Mn2Ga3 (P4/m), Sn substituting for Ga (next to 8 Ga and 4 Mn), 1 in 18
functional: HSE12
remark: doubtful
net spin magnetisation per cell: 45.95 Bohr magnetons

Pt2GaSi (P21/m), (001) surface, 12.5 Å film
functional: DFT-PBEsol
E_surf: 1.50 J/m²

SrLaO4 (Cm), (010) surface, 6.1 Å film
functional: DFT-r2SCAN
average nearest-neighbor distance: 1.966 Å
film thickness t from the outermost nuclear positions: 4.130 Å
min. internuclear distance: 1.344 Å

TlI3 (Pnma), (010) surface, 15.5 Å film
functional: DFT-r2SCAN
E_surf: 0.07 J/m²

MnPd6Al (P4/mmm), neutral Mn_Pd (next to 4 Mn and 8 Pd), 32-atom cell, from the pure elements
functional: DFT-r2SCAN
formation energy: -0.49 eV

Hg2SeTe (Pmn21), (010) surface, 9.0 Å film
functional: HSE12s
theoretical lowest direct bandgap: 1.212 eV

NaLiBa2Nb4O12 (I4/mmm)
functional: DFT-PBEsol
remark: doubtful: the cell and its end members may not have kept one structure
mixing enthalpy with respect to P4/mmm NaBaNb2O6 and P4/mmm LiBaNb2O6: -0.043 meV per atom

Y2VAsO8 (I-4m2)
functional: MS2
conduction-band effective mass: 2.28 m0

Sc4SiTe3 (I4/mmm), (100) surface, 14.2 Å film
functional: DFT-r2SCAN
average nearest-neighbor distance: 2.757 Å
film thickness t from the outermost nuclear positions: 12.06 Å
min. internuclear distance: 2.585 Å

NpI3 (Cmcm), freestanding sheet, 3 layers
functional: rVV10+SOC
electron affinity (EA): 4.49 eV

RaAgPoF (P4/nmm), (101) surface, 8.4 Å film
functional: DFT-r2SCAN
electron affinity (EA): 1.87 eV

TaPd2 (I4/mmm), (001) surface, 16.7 Å film
functional: HSEsol
density of states within about 0.2 eV of the Fermi energy: 0.357 states/eV per atom

Ge3Si (I-42d), (110) surface, 11.9 Å film, hydrogen-capped
functional: DFT-HSE06
electron affinity (EA): 3.16 eV

Ba2CdP2 (Cmc21), (110) surface, 12.9 Å film
functional: BLYP
theoretical E_g: 0.90 eV

BeAg2SnTe4 (I-42m)
functional: DFT-PBEsol
density of states within about 0.2 eV of the Fermi energy: 0.206 states/eV per atom
Hill-averaged shear modulus G_H: 15.86 GPa
polycrystalline Young's modulus (Hill): 42.93 GPa
C11: 60.29 GPa
C12: 41.94 GPa
C13: 42.26 GPa

Mg3Pd4Al2 (P-3m1), Ag_Pd (8-fold site), 1 in 16
functional: N12
density of states within about 0.4 eV of the Fermi energy: 0.365 states/eV per atom

Zr2PtSi2 (Immm), neutral Zr_Si, 35-atom cell
functional: DFT-r2SCAN
density of states within about 0.4 eV of the Fermi energy: 0.503 states/eV per atom

Y3Pt2Cd4 (C2/m)
functional: TASK
density of states within about 0.4 eV of the Fermi energy: 0.386 states/eV per atom

LaCoAs2 (I4/mmm), neutral Va_Co, 32-atom cell, from the pure elements
functional: DFT-HSE06
remark: doubtful: it includes the strain energy of another functional's geometry
formation energy: -0.16 eV

Zr6Co6LiNi2 (Immm)
functional: DFT-r2SCAN
mean separation ⟨d⟩ between nickel and its 4 closest neighbors: 2.453 Å

211 MAX phase Nb2AlC, Pb_Nb, 1 in 16
functional: DFT-r2SCAN
unit cell dimension a: 3.114 Å
unit-cell parameter c: 14.18 Å
average bond length at the dopant site (3 nearest neighbors): 2.709 Å
volumetric strain based on volume per atom: 2.236 %

Zn2TaN3 (Cmc21), (100) surface, 4.9 Å film
functional: MACE-MPA-0 (machine-learned potential)
E_surf: 0.98 J/m²

TaSn2S2Se4 (P3m1), N_S (next to 3 Ta), 1 in 8
functional: rVV10
ΔE_sub: 0.68 eV

Mo2Zn (P-3m1), (10-10) surface, 7.7 Å film
functional: DFT (LDA)
density of states within about 0.2 eV of the Fermi energy: 0.910 states/eV per atom

Mo2SSe2Te (Cm), freestanding sheet, 1 layer
functional: rVV10
conduction-band effective mass: 0.66 m0

ZrNi3S3 (R-3)
functional: HSEsol
remark: doubtful: the cells may be in different spin or electronic states, so their differences needn't come from the stated change
highest spin magnetic moment among all atomic sites: 0.601 Bohr magnetons

SbSeO (C2), sheet, 3 layers
functional: rVV10
electron affinity (EA): 3.98 eV

CsGaP (Immm), (100) surface, 3.8 Å film
functional: DFT-r2SCAN
ionization potential (IP): 3.71 eV

NbPdSi (Pnma), (010) surface, 7.5 Å film
functional: DFT-r2SCAN
density of states within about 0.2 eV of the Fermi energy: 0.701 states/eV per atom

Co3Zn (R-3m), (11-20) surface, 7.5 Å film
functional: DFT-r2SCAN
magnetic moment per atom: 1.34 μB/atom

MgC2 (P42/mnm), Ru_Mg, 25% Ru
functional: DFT-HSE06
remark: doubtful: the moment doesn't fit the electron count, so bands are partly filled on this k-mesh
theoretical energy of the lowest unoccupied state relative to the highest occupied state: 0.000 eV
net spin magnetisation per cell: 0.667 Bohr magnetons
highest spin magnetic moment among all atomic sites: 0.675 Bohr magnetons

La14InSn (P4/mmm), neutral Va_La (site 4 of 5), 32-atom cell, from the pure elements
functional: PET-OMat-S (machine-learned potential)
formation energy: 1.35 eV